We ran PBEsol ΔSCF on HSE06 geometries on an N atom (bonded to 1 Si at 1.80 Å, 1 Al at 1.90 Å and 2 Ga at 1.95 to 1.98 Å; 0.7 Å into the Al0.25Ga0.75N from the interface at the N face (000-1) of Al0.25Ga0.75N) in a stack of SiO2/Al0.25Ga0.75N system (polar Al0.25Ga0.75N orientations) (remark: atoms' shifts narrowly missed their lab check; one small model of the interface) and found that its core-level N 1s binding-energy shift (relative to the mean line inside the Al0.25Ga0.75N) is 0.44 eV, its initial-state part of the N 1s shift (relative to the mean line inside the Al0.25Ga0.75N) is 0.06 eV and its final-state (screening) part of the N 1s shift (relative to the mean line inside the Al0.25Ga0.75N) is 0.38 eV.
We ran RPBE ΔSCF on r²SCAN+rVV10 geometries on an N atom (bonded to 2 H and C, and to Rh of the surface) of intact adsorbed MeNH2 on clean Rh(111) (surface concentration Γ = 1.01 nm⁻²) (remark: not checked against measurements) and found that its core-level N 1s binding-energy shift (relative to N bonded to 2 H and C in gaseous MeNH2, after adding the adsorbate-free surface's work function) is -0.21 eV.